Calculated properties

Task: estimate the r2SCAN+D3(BJ)-ATM result for the GaAlNP (110) surface (space group Pmc2₁) (6.1 Å slab).
Answer: electron affinity 3.12 eV

Task: estimate the HSE06 result for a film, in (010) orientation, of MgCdS₂ (t ≈ 13 Å, outermost Mg atoms replaced with Zn).
Answer: electron affinity 4.61 eV

Task: estimate the HSE06 result for the Rb₂AgAuH₆ (100) surface (space group I4/mmm) (11.7 Å slab).
Answer: electron affinity 1.82 eV

Task: estimate the r2SCAN result for the Sc₂In₂GaN₅ (010) surface (space group Immm) (4.6 Å slab).
Answer: electron affinity 3.10 eV

Task: estimate the LDA result for a 2D sheet of beta-TeI (2L).
Answer: electron affinity 5.01 eV

Q: What does HSE06 give for a film, in (10-10) orientation, of NaSrBi (with a thickness of about 7 Å, orientation given in the ordered crystal's own axes)?
A: The electron affinity is 2.78 eV.

Q: What does HSE06 give for the pseudobrookite-type Sc₂TiO₅ (010) surface (10.2 Å slab)?
A: The electron affinity is 2.93 eV.

Q: What does r2SCAN+rVV10 give for Te at the Br position (Te(Br)) in a sheet of YFBr₂ (1/18 substitution)?
A: The electron affinity is 5.47 eV.